DFT results

## Ru(0001) slab with H adatoms in threefold fcc sites at full monolayer coverage, N atom (in C8H25MoN4; bonded to 2 C and Mo; N-C 1.45 Å, N-Mo 1.97 Å; one of 2 alike) of reacted Mo(NMe2)4 (turned into C8H25MoN4 (with H from the slab, on Ru)), coverage 0.99 per nm²
r2SCAN+rVV10 results
remark: other products may be lower
vertical position with respect to the top non-H surface atom prior to adsorption: 4.0 Å

## bare Cu(111), F atom (bonded to Ta; F-Ta 1.84 Å) of intact adsorbed TaF5, coverage 1.14 per nm²
r2SCAN+rVV10 results
vertical position with respect to the top non-H surface atom prior to adsorption: 4.6 Å

## hydroxylated (-111) face of monoclinic-phase HfO2 bearing 2.3 terminal and 2.3 bridging OH groups per square nanometer, O atom (bonded to C, and to Hf of the surface; O-C 1.18 Å, O-surface Hf 2.43 Å) of intact adsorbed CoCp(CO)2, coverage 0.76 per nm²
r2SCAN+rVV10 results
remark: a bond of the surface opens
vertical position with respect to the top non-H surface atom prior to adsorption: 0.5 Å

## clean NiSi(010) surface (indexed in Pnma with b as the shortest axis), F atom (bonded to W, and to Si of the surface; F-W 2.13 Å, F-surface Si 1.83 Å) of intact adsorbed WF6, coverage 0.89 per nm²
r2SCAN+rVV10 results
remark: the thin slab distorts; the surface is metastable, as it has a lower form; partly dissociated, with a bond stretched by over 18%; at best metastable, as a reacted form is lower
vertical position with respect to the top non-H surface atom prior to adsorption: 1.6 Å

## Si(100)-(2×1), with one OH and one H on each dimer, and every OH on the same side of the row, F atom (in C4F5; bonded to C; F-C 1.32 Å; one of 4 alike) of reacted hexafluorobutadiene (split into C4F5 (on Si) and F (on Si)), coverage 0.85 per nm²
r2SCAN+rVV10 results
remark: other products may be lower
vertical position with respect to the top non-H surface atom prior to adsorption: 2.2 Å

## α-quartz SiO2(0001) with a geminal silanol density of 9.7 nm⁻², N atom (in C12H31N4W; bonded to C and W; N-C 1.43 Å, N-W 1.76 Å) of reacted W(NtBu)2(NMe2)2 (turned into C12H31N4W (with H from the slab, on O)), coverage 0.70 per nm²
r2SCAN+rVV10 results
remark: other products may be lower
vertical position with respect to the top non-H surface atom prior to adsorption: 3.8 Å

## a-Al2O3 with OH coverage of 7.2 nm⁻², Cl atom (bonded to In; Cl-In 2.45 Å) of intact adsorbed InCl3, coverage 0.90 per nm²
r2SCAN+rVV10 results
remark: one small patch, and a learned potential made the glass; the surface is metastable, as it has a lower form; a bond of the surface opens
vertical position with respect to the top non-H surface atom prior to adsorption: -0.1 Å

## adsorbate-free Rh(111), C atom (bonded to 3 C and Ru; C-C 1.45 to 1.51 Å, C-Ru 2.29 Å) of intact adsorbed Ru(EtCp)2, coverage 1.01 per nm²
r2SCAN+rVV10 results
remark: partly dissociated, with a bond stretched by over 18%
vertical position with respect to the top non-H surface atom prior to adsorption: 3.0 Å

## bare amorphous InGaZnO4, Cl atom (bonded to Si; Cl-Si 2.12 Å; one of 3 alike) of intact adsorbed Si2Cl6, coverage 0.86 per nm²
r2SCAN+rVV10 results
remark: one small patch, and a learned potential made the glass; at best metastable, as a reacted form is lower
vertical position with respect to the top non-H surface atom prior to adsorption: 1.0 Å

## clean TiN(100), Cl atom (bonded to Si, and to Ti of the surface; Cl-Si 2.47 Å, Cl-surface Ti 2.43 Å; one of 3 alike) of intact adsorbed Si2Cl6, coverage 0.86 per nm²
r2SCAN+rVV10 results
remark: partly dissociated, with a bond stretched by over 18%
vertical position with respect to the top non-H surface atom prior to adsorption: 2.4 Å

## non-crystalline Si3N4 functionalized with NH2 at 4.3 groups/nm² and NH at 4.3 groups/nm², Cl atom (bonded to Si; Cl-Si 2.04 Å; one of 4 alike) of intact adsorbed Si2Cl6, coverage 0.86 per nm²
r2SCAN+rVV10 results
remark: one small patch, and a learned potential made the glass; the surface is metastable, as it has a lower form
vertical position with respect to the top non-H surface atom prior to adsorption: 3.7 Å

## Mo(110), with half a layer of O in threefold hollows (2×1), Hf atom (in C9H17HfN2; bonded to 2 N and 5 C, and to 2 O of the surface) of reacted HfCp(NMe2)3 (split into C9H17HfN2 (on Mo and O) and C2H6N (on Mo)), coverage 0.89 per nm²
r2SCAN+rVV10 results
remark: other products may be lower
vertical position with respect to the top non-H surface atom prior to adsorption: 1.8 Å

## adsorbate-free CoSi2(111) cut to expose an intact Si-Co-Si sandwich layer, Co atom (in C4CoO4; bonded to 4 C, and to Si of the surface; Co-C 1.76 to 1.83 Å, Co-surface Si 2.46 Å) of reacted Co2(CO)8 (split into 2 × C4CoO4 (on Co and Si)), coverage 0.91 per nm²
r2SCAN+rVV10 results
remark: other products may be lower
vertical position with respect to the top non-H surface atom prior to adsorption: 2.2 Å

## clean AlN(10-10), F atom (bonded to W; F-W 1.82 Å; one of 2 alike) of intact adsorbed WF6, coverage 1.08 per nm²
r2SCAN+rVV10 results
remark: partly dissociated, with a bond stretched by over 18%; at best metastable, as a reacted form is lower
vertical position with respect to the top non-H surface atom prior to adsorption: 2.6 Å

## pristine monoclinic ZrO2(-111), F atom (in F5W; bonded to W, and to Zr of the surface; F-W 2.08 Å, F-surface Zr 2.14 Å) of reacted WF6 (split into F5W (on O and Zr) and F (on Zr)), coverage 0.75 per nm²
r2SCAN+rVV10 results
remark: other products may be lower
vertical position with respect to the top non-H surface atom prior to adsorption: 1.2 Å

## Ir(111) with a quarter monolayer of O adsorbed at fcc hollows in a (2×2) pattern, O atom (in C5MoO5; bonded to C; O-C 1.15 Å; one of 2 alike) of reacted Mo(CO)6 (split into C5MoO5 (on Ir and O) and CO (on Ir)), coverage 0.98 per nm²
r2SCAN+rVV10 results
remark: other products may be lower
vertical position with respect to the top non-H surface atom prior to adsorption: 2.0 Å

## clean NiAl(110), O atom (bonded to C; O-C 1.15 Å; one of 2 alike) of intact adsorbed Co(CO)3(NO), coverage 1.08 per nm²
r2SCAN+rVV10 results
vertical position with respect to the top non-H surface atom prior to adsorption: 3.2 Å

## bare rutile TiO2(110), N atom (in C6H18HfN3; bonded to 2 C and Hf; N-C 1.45 Å, N-Hf 2.04 Å) of the adsorbed product of the step Hf(NMe2)4 → Hf(NMe2)3* + NMe2*, coverage 0.87 per nm²
r2SCAN+rVV10 results
remark: the product may have lower forms
vertical position with respect to the top non-H surface atom prior to adsorption: 2.9 Å